Within transition-state theory on PBEsol with r²SCAN+rVV10's prefactor, an isolated W adatom on Mo(110) with 25% Si in the top layer (remark: not checked against measurements; the added element's arrangement is assumed; the prefactor is assumed, and may be tenfold off) is found to have an exchange rate per path with a surface atom at 25 °C of 0.99 s⁻¹, an exchange rate per path with a surface atom at 100 °C of 320 s⁻¹, an exchange rate per path with a surface atom at 250 °C of 240000 s⁻¹ and an exchange rate per path with a surface atom at 400 °C of 9.1e+06 s⁻¹.

the metathesis reaction HfF$_{4}$(g) + SiH$_{3}$N(CH$_{3}$)$_{2}$(g) → Hf(N(CH$_{3}$)$_{2}$)F$_{3}$(g) + SiH$_{3}$F(g) was studied in collision-limit rate theory on ωB97M-V//ωB97X-D3(BJ) (remark: not checked against measurements; no saddle was found, and the real rate may be far lower; a second search found a slower path, over a saddle), where its decadic logarithm of an upper limit on the reaction rate constant in cm³ per molecule per second at 100 °C in the high-pressure limit equals -12.8, its decadic logarithm of an upper limit on the reaction rate constant in cm³ per molecule per second at 200 °C in the high-pressure limit equals -12.0, its decadic logarithm of an upper limit on the reaction rate constant in cm³ per molecule per second at 300 °C in the high-pressure limit equals -11.6 and its decadic logarithm of an upper limit on the reaction rate constant in cm³ per molecule per second at 400 °C in the high-pressure limit equals -11.2.

Within transition-state theory on rev-vdW-DF2//r²SCAN+rVV10, the reaction Ge2H5* → GeH2* + GeH3* (decomposition of an adsorbed fragment; the group's GeH3 moves to a surface Ge atom that is three or more bonds from its site, and its Ge atom bonds to a surface Ge atom that is bonded to its site) at the two atoms of one dimer (Ge-Ge2H5 and Ge-H) on Ge-terminated Si(001)-(2×1), clean apart from the reaction site, with Ge as the top atomic layer (periodic surface cell, 2.36 nm²) (remark: r2SCAN+rVV10 missed its lab check on barriers; a lower path may exist; other bonds change too) is found to have a lg(k/s⁻¹) at 400 °C of -0.7, a lg(k/s⁻¹) at 600 °C of 2.7, a lg(k/s⁻¹) at 800 °C of 4.8 and a lg(k/s⁻¹) at 1000 °C of 6.3.

Within HSE, S on O's site in monoclinic ZrO2 (P21/c) (on the O site with 3 Zr neighbours at a mean 2.09 Å, net spin 1 μB at charge +1 and 0 μB at charge 0) (remark: it has rearranged away from the named sites; one charge is never the lowest (negative U)) is found to have a mass-weighted structural difference ΔQ = (Σ m$_{i}$ ΔR_i²)^½ between charge states +1 and 0 of 2.83 amu^½ Å and a maximum displacement of any atom between the q = +1 and q = 0 geometries of 0.37 angstrom.

Within RPBE//rev-vdW-DF2, (CH₃)₂NNH₂ on the (110) surface of tungsten (remark: the same calculation in rev-vdW-DF2 missed its lab check) is found to have an E$_{ad}$ (negative = bound) of -0.72 eV and an energy of formation from CH$_{4}$(g), NH$_{3}$(g) and H$_{2}$(g) of 3.19 eV.

Within LC-ωPBE-D3(BJ)/SMD//B3LYP-D4, the aqueous reaction HF + Si(OH)(SiH3)2(OSiH3) → SiF(OH)(SiH3)(OSiH3) + SiH4 (undissociated molecules at 1 mol/L in pure water, no explicit solvent) (remark: checked against only a few measurements; the continuum hydrates HF too weakly) is found to have a ΔG$_{rxn}$ at 25 °C of -146.7 kJ/mol.

an added Sb atom in a-Si$_{2}$N$_{2}$O (ensemble mean over amorphous models, lowest-energy site in each) was studied in r²SCAN+rVV10 on r²SCAN geometries (remark: not checked against measurements; a learned potential made the glass; the guest binds to a flaw of the glass in some cells), where its (2+/+) defect level above the top of the valence band equals 0.53 eV, its (+/0) defect level above the top of the valence band equals 1.66 eV and its (0/−) defect level above the top of the valence band equals 2.08 eV.

gaseous YCp2(SMe) was studied in PBE0-D3(BJ), where its dipole moment equals 2.77 D, its E$_{HOMO}$ equals -6.10 eV, its calculated energy difference between the LUMO and the HOMO equals 4.65 eV, its zero-point vibrational energy equals 541.8 kJ/mol, its standard molar entropy at 298 K equals 505 J/(mol K) and its harmonic vibrational frequency of the most intense IR band equals 797 cm⁻¹.

Within r²SCAN, an O atom (neighbours Zn at 1.90 Å (which has 4 O), Zn at 1.94 Å (4 O), Zn at 1.99 Å (4 O), Zn at 2.27 Å (4 O); 2.21 Å from the defect) at an O vacancy (charge +1; the missing O was bonded to 1 Ga and 3 Zn; nearest metals Zn at 1.7 Å, Zn at 2.0 Å, Zn at 2.6 Å, Ga at 2.7 Å and Ga at 3.4 Å) in amorphous In-Ga-Zn oxide (In:Ga:Zn = 1:3:6) (remark: not checked against measurements; a learned potential made the glass; this form is never the stable one in HSE06) is found to have a one-third of the trace of the ¹⁷O hyperfine tensor of -68.2 MHz, a smallest-magnitude principal value of the ¹⁷O hyperfine tensor of -60.3 MHz, a ¹⁷O HFC tensor principal value of intermediate magnitude of -60.6 MHz and a largest-magnitude principal value of the ¹⁷O hyperfine tensor of -83.8 MHz.

The reaction O-H* + SiH4 → O-SiH3* + H2 (first ligand exchange) on a-SiO$_{2}$ surface, OH coverage 4.1 nm⁻² (periodic surface cell, 1.45 nm²) was studied in RPBE//r²SCAN+rVV10 (remark: r2SCAN+rVV10 missed its lab check on barriers; one patch of a glass that a learned potential made), where its activation barrier from the adsorbed state equals 1.53 eV, its apparent activation energy (TS relative to the separated reactants) equals 1.67 eV, its E$_{b}$,rev referenced to the adsorbed products equals 2.21 eV and its overall energy barrier including desorption (largest rise from any state to a later one) equals 1.67 eV.

ruthenium replacing one host atom in the outermost plane of the iridium (111) surface was studied in rev-vdW-DF2 (remark: this method missed its lab check on pure metals), where its E$_{sub}$ (Ru replacing Ir, solid Ru and Ir as references) equals 0.09 eV and its segregation energy ΔE$_{seg}$ referenced to a like site 4.4 Å beneath the surface (negative values favour this site) equals 0.26 eV.

CH$_{2}$ adsorbed on the CH$_{3}$-precovered Al-terminated θ-CuAl$_{2}$(001) surface (4.1 CH$_{3}$/nm²) (cell cross-section 1.46 nm^2) was studied in rev-vdW-DF2 (remark: this method missed its lab check on clean surfaces; the surface itself rearranges), where its formation energy relative to CH$_{4}$(g) and H$_{2}$(g) equals 0.16 eV and its change in E$_{ads}$ with respect to the pristine surface (positive = less strongly bound) equals -0.09 eV.

Within harmonic transition-state theory on r²SCAN+rVV10//rev-vdW-DF2, loss of one H atom from adsorbed CH$_{3}$CH(CH$_{3}$)NCCH$_{2}$ to the surface, forming CH$_{3}$C(CH$_{3}$)NCCH$_{2}$* and H*, on Si-terminated NiSi$_{2}$(111) (remark: the same calculation in rev-vdW-DF2 missed its lab check on barriers) is found to have a log₁₀ of the forward rate constant k$_{f}$ (s⁻¹) at 200 °C of 4.6, a log₁₀ of the forward rate constant k$_{f}$ (s⁻¹) at 300 °C of 6.0, a log₁₀ of the forward rate constant k$_{f}$ (s⁻¹) at 400 °C of 7.0, a base-10 logarithm of the per-site reverse rate constant in s⁻¹ at 300 °C and unit coverages of 7.8 and a log10 of the reactive sticking coefficient at 300 °C of 0.0.

electron-impact cracking of AlHFCl gas to AlHCl⁺ + F + 2e⁻ was studied in ωB97M-V//ωB97X-D3(BJ) (remark: not checked against measurements), where its thermochemical onset at 0 K equals 14.06 eV.

the sublimation of 2 mol of solid VF$_{5}$ to 1 mol of gaseous V$_{2}$F$_{10}$ (chain structure, space group Pnma, 8 formula units per primitive cell) was studied in r²SCAN-D4//rev-vdW-DF2 (remark: the same calculation in rev-vdW-DF2 missed its lab check on differences between like compounds), where its sublimation energy at 0 K without ZPE equals 69.3 kJ/mol and its sublimation enthalpy at 298 K, estimated as the static lattice energy magnitude minus 2RT equals 64.3 kJ/mol.

Within r²SCAN + Landauer transport, an interstitial O atom at the (310) boundary of a Σ5 [001] symmetric tilt bicrystal of CsCl-type NiAl (3.86 at/nm² of solute) (remark: this method missed its lab check on pure metals' clean boundaries; the solute changed the boundary's structure) is found to have an added area-specific resistance vs. the undoped boundary of 0.415 fΩ m², an ASR (area-specific resistance) of 0.990 fΩ m², a mean electron reflection probability of 49.7 % and a Landauer–Büttiker conductance per unit area of 0.5025 ×10¹⁵ S/m².

a single Pt adatom on Ni(110) was studied in RPBE, where its adatom–Ni bond length (shortest) at the lowest-barrier diffusion transition state equals 2.39 angstrom, its height above the topmost atom of the clean surface at the saddle point of the lowest-barrier hop equals 1.27 angstrom, its QTAIM (Bader) charge at the saddle point of the lowest-barrier hop equals -0.49 e and its unsigned Hirshfeld spin moment of the adatom in the transition state for the easiest hop equals 0.43 Bohr magnetons.

An ordered monolayer of the sulfonic acid C12H26O3S (R-SO3H → RSO3* + ½ H2, R = dodecyl) on adsorbate-free Co(0001) surface (surface density 4.76 molecules per nm², 1 in each cell) was studied in r²SCAN+rVV10 on rev-vdW-DF2 geometries (remark: this kind of calculation missed its lab check; such changes were mostly too negative), where its work function shift ΔΦ on coating equals -0.78 eV.

Within transition-state theory on rev-vdW-DF2//r²SCAN+rVV10, Mo(C6H6)2 adsorbed on a full inhibitor layer of bis(dimethylamino)dimethylsilane (bound by SiMe2(NMe2)2 + H* → SiC4H12N* + C2H7N; 1.8 per nm²) on amorphous Al$_{2}$O$_{3}$ with 7.2×10¹⁴ OH/cm² (simulation cell cross-section 1.11 nm²) (remark: not checked against measurements; a structure isn't fully relaxed; one patch of a glass that a learned potential made; the slab has a lower form; with estimated vibrations) is found to have an Arrhenius desorption activation energy of the intact molecule at 250 °C of 0.44 eV, a log10 of the rate constant for non-dissociative desorption in s⁻¹ at 150 °C of 11.1, a log10 of the rate constant for non-dissociative desorption in s⁻¹ at 250 °C of 12.1 and a log10 of the rate constant for non-dissociative desorption in s⁻¹ at 350 °C of 12.8.

Within HSE06 on r²SCAN geometries, an O atom (bonded to 1 In, 1 Ga and 1 Zn; 2.43 Å from the defect) at interstitial H (charge -1; as a hydroxyl; nearest metals In at 2.6 Å, In at 2.7 Å, Zn at 2.8 Å, Ga at 2.8 Å and Zn at 3.2 Å) in amorphous oxide with a metal composition of In:Ga:Zn = 2:1:1 (remark: such values missed their lab check; a learned potential made the glass; it may ionize in a larger cell; metals trap two of the electrons, and in HSE06 such forms are almost never as stable as charge +1) is found to have a ¹⁷O quadrupole coupling constant (C_Q) of 5.42 MHz.

Within TASK, H interstitial near the amorphous HfO$_{2}$/amorphous SiO$_{2}$ interface (host a-SiO$_{2}$, depth from interface 2: 0.5 Å, bonded neighbors: 1 O at q = +1, 1 Si at q = -1) (remark: one site in one model; one charge is only metastable; the H stays a proton, with its electrons on the stack's own atoms; the same calculation in HSE06 missed its lab check) is found to have a thermodynamic charge-state transition energy (+1/0) measured from the valence band top of amorphous HfO$_{2}$ of 5.33 eV.

Within transition-state theory on optB88-vdW//r²SCAN+rVV10 (no better than guessing on published processes), the initial uptake of (benzene)(1,3-cyclohexadiene)ruthenium after the inhibitor bis(dimethylamino)dimethylsilane (100 Pa; a full layer wherever it stays) on Ru(0001) (clean) vs. a-SiO$_{2}$ (4.1 OH nm⁻²) (precursor pressure of 10 Pa) (remark: r2SCAN+rVV10 missed its lab check on sticking probabilities; first steps on ideal surfaces, not a film's selectivity; one patch of a glass that a learned potential made; the limits are for a further step that takes 1 s or no time; the slab has a lower form; this approach missed its lab check on selectivity; uptake on Ru(0001) may be too high; uptake on SiO2 is rough) is found to have a lower bound on the uptake rate on Ru(0001) relative to that on SiO$_{2}$ at 150 °C, as log10 of 11.8, a lower bound on the uptake rate on Ru(0001) relative to that on SiO$_{2}$ at 250 °C, as log10 of 9.6, a lower bound on the uptake rate on Ru(0001) relative to that on SiO$_{2}$ at 350 °C, as log10 of 8.1, an upper limit of the common logarithm of the uptake rate on Ru(0001) divided by that on SiO$_{2}$, 150 °C of 16.9, an upper limit of the common logarithm of the uptake rate on Ru(0001) divided by that on SiO$_{2}$, 250 °C of 16.3 and an upper limit of the common logarithm of the uptake rate on Ru(0001) divided by that on SiO$_{2}$, 350 °C of 16.0.

Within harmonic transition-state theory on r²SCAN+rVV10//rev-vdW-DF2, RuO(CH$_{2}$CHCHCH$_{2}$)(a) → RuO(a) + CH$_{2}$CHCHCH$_{2}$(a) on the ruthenium (10$\bar{1}$5) surface (remark: the same calculation in rev-vdW-DF2 missed its lab check on barriers; a bond is so stretched that an adsorbate may be little more than its pieces; the path may not begin at the reactant's pose; no saddle, as the path falls straight to the products) is found to have a log₁₀ of the forward rate constant k$_{f}$ (s⁻¹) at 200 °C of 9.8, a log₁₀ of the forward rate constant k$_{f}$ (s⁻¹) at 300 °C of 10.2 and a log₁₀ of the forward rate constant k$_{f}$ (s⁻¹) at 400 °C of 10.5.

the gas-phase reaction InBr3(OH2) → InBr3 + H2O was studied in a collision-limit estimate on CCSD(T)//PBE0-D3(BJ) (remark: not checked against measurements), where its log10 of the upper-bound first-order rate constant (s⁻¹) in the high-pressure limit at 200 °C equals 8.7, its log10 of the upper-bound first-order rate constant (s⁻¹) in the high-pressure limit at 300 °C equals 10.0 and its log10 of the upper-bound first-order rate constant (s⁻¹) in the high-pressure limit at 400 °C equals 10.9.

An O atom (neighbours Ga at 1.82 Å (which has 4 O), Ga at 1.86 Å (4 O), In at 2.06 Å (6 O)) in InGaZnO$_{4}$ in the amorphous phase (no defects, quench #3, broadening = 1 eV, energy calibrated to expt. ZnO peak) was studied in LAK with a full core hole on r²SCAN geometries (remark: not checked against measurements; a learned potential made the glass), where its oxygen K-edge photoabsorption cross section at peak 1 of 3 equals 1.11 Mb, its O K-edge XANES peak height (absolute cross section, 2nd of 3 peaks) equals 0.91 Mb and its photoabsorption cross-section σ at the 3rd of 3 O K-edge peaks equals 0.38 Mb.

anatase TiO$_{2}$:Ca,Ta (1 Ca and 2 Ta at Ti sites, 16-formula-unit cell) (lowest-energy config. found, stress σ = 0, s.g. P1, ideal anatase axes a ≤ b) was studied in PBEsol on r²SCAN+rVV10 geometries (remark: this method missed its lab check), where its electronic dielectric constant along a equals 6.36, its optical dielectric constant along the b axis equals 6.33 and its high-frequency dielectric constant along c equals 5.79.

the reaction Ti(N(CH3)2)2Cl2* → Ti(N(CH3)2)Cl2* + N(CH3)2* on Si-terminated C54-TiSi2(111) was studied in rev-vdW-DF2 (remark: this method puts whole depositions too far uphill), where its ΔE$_{r}$ (each adsorbed species calculated separately) equals -0.03 eV.

The reaction AsH3(g) → AsH2* + H* (dissociative adsorption; AsH2 goes to the Ga atom and H to the P atom) at two bonded surface atoms (bare Ga and bare P) on bare GaP(110) (slab area 1.25 nm² per cell) was studied in transition-state theory on HSE06-D3(BJ)//r²SCAN+rVV10 (remark: r2SCAN+rVV10 missed its lab check on barriers), where its log10 of the number of barrier crossings per second per free site from the gas at 1 Torr and 400 °C equals 0.7, its log10 of the number of barrier crossings per second per free site from the gas at 1 Torr and 550 °C equals 1.1, its log10 of the number of barrier crossings per second per free site from the gas at 1 Torr and 700 °C equals 1.5, its log10 of the rate constant (s⁻¹) for reaction from the adsorbed state at 400 °C equals 4.8, its log10 of the rate constant (s⁻¹) for reaction from the adsorbed state at 550 °C equals 6.2 and its log10 of the rate constant (s⁻¹) for reaction from the adsorbed state at 700 °C equals 7.3.

the reactant complex of the gas-phase silylation RuF5 + Si2H6 → Ru(SiH3)F4 + SiH3F (quartet) was studied in PW6B95-D3(BJ)//ωB97X-D3(BJ) (remark: not checked against measurements), where its 298 K enthalpy referenced to the isolated reactants equals -84.0 kJ/mol.

Within r²SCAN+rVV10, the reaction Ru(tmm)(CO)3 → Ru(tmm)(CO)2* + CO* (Ru(tmm)(CO)3 = tricarbonyl(trimethylenemethane)ruthenium) at a full inhibitor layer of aniline (bound by aniline → C6H6N* + ½ H2; 5.4 per nm²), less one molecule per cell, on bare Cu(111) (1.48 nm² cell) (remark: not checked against measurements; a surface atom is drawn up, over an unknown barrier; from a constrained structure, not a true saddle) is found to have an apparent barrier (transition state vs. separated reactants) of 2.95 eV, an E$_{a}$ from the adsorbed state of 3.42 eV and a change in transition-state energy due to the inhibitor (inhibited − uninhibited, most favorable site on each) of 3.71 eV.

The initial uptake of HfCl4 after the inhibitor (dimethylamino)trimethylsilane (100 Pa; a full layer wherever it stays) on Pt(111) (clean) vs. a-SiO$_{2}$ (4.1 OH nm⁻²) (precursor pressure of 10 Pa) was studied in transition-state theory on rev-vdW-DF2//r²SCAN+rVV10 (no better than guessing on published processes) (remark: this method missed its lab check on sticking probabilities; first steps on ideal surfaces, not a film's selectivity; one patch of a glass that a learned potential made; the limits are for a further step that takes 1 s or no time; the slab has a lower form; this approach missed its lab check on selectivity; uptake on Pt(111) is rough; uptake on SiO2 may be too high), where its lower bound on the uptake rate on Pt(111) relative to that on SiO$_{2}$ at 150 °C, as log10 equals 8.8, its lower bound on the uptake rate on Pt(111) relative to that on SiO$_{2}$ at 250 °C, as log10 equals 5.0, its upper limit of the common logarithm of the uptake rate on Pt(111) divided by that on SiO$_{2}$, 150 °C equals 11.2 and its upper limit of the common logarithm of the uptake rate on Pt(111) divided by that on SiO$_{2}$, 250 °C equals 9.1.

Within r²SCAN, sphalerite-structure AlN:(Ca,Ta) with 8.33 at.% Ca and 4.17 at.% Ta relative to all cations (relaxed lattice parameters and positions (zero stress), one Al$_{42}$Ca$_{4}$Ta$_{2}$N$_{48}$ SQS, no configurational averaging) (remark: not checked against measurements) is found to have a relative energy with respect to the wurtzite phase of 105.2 meV per formula unit.